Calculations on Ca₃Sn [Pm3̄m, #221] with GGA-PBEsol yield a magnetic moment per atom of 0.00 μB per atom.
Calculations on Mn₄Co₈Ge₃P [I4/mmm, #139] with r²SCAN yield a magnetic moment per atom of 1.31 μB per atom.
With r2SCAN+rVV10, we obtain for MnS2 [Pnnm] a magnetic moment per atom of 1.00 μB per atom.
Calculations on GaSiBO₅ [P1, #1] with r²SCAN yield a magnetic moment per atom of 0.00 μB per atom.
Calculations on Mn2SiTe4 [Pnma] with r2SCAN+rVV10 (remark: the magnetic order is undecided) yield a magnetic moment per atom of 0.00 μB per atom.
With r²SCAN, we obtain for LiMgH3 [C2/m] a magnetic moment per atom of 0.00 μB per atom.
With r²SCAN, we obtain for LiCl [P63/mmc] a magnetic moment per atom of 0.00 μB per atom.
With r2SCAN+U, we obtain for BaNi2HfO6 [C2/m] a magnetic moment per atom of 0.00 μB per atom.
Calculations on Lu₂ZrO₅ [P2₁/c, #14] with r²SCAN yield a magnetic moment per atom of 0.00 μB per atom.
Calculations on LiSi₃BO₈ [P1, #1] with HSE yield a magnetic moment per atom of 0.00 μB per atom.
With r²SCAN, we obtain for La₄YTi₄N₁₀ [I4mm, #107] a magnetic moment per atom of 0.00 μB per atom.
With r²SCAN, we obtain for Ta7C [P63/mmc] a magnetic moment per atom of 0.00 μB per atom.
With r2SCAN+rVV10, we obtain for Zn₃CoTe₅ [P6₃/mmc, #194] (remark: the magnetic order is undecided) a magnetic moment per atom of 0.16 μB per atom.
With r2SCAN+rVV10, we obtain for Cd2AlAsS2 [R3m] a magnetic moment per atom of 0.00 μB per atom.
With r²SCAN, we obtain for Ag₂Ir₂O₅ [C2/m, #12] a magnetic moment per atom of 0.00 μB per atom.
With r2SCAN+rVV10, we obtain for B₄CN₄ [P3m1, #156] a magnetic moment per atom of 0.00 μB per atom.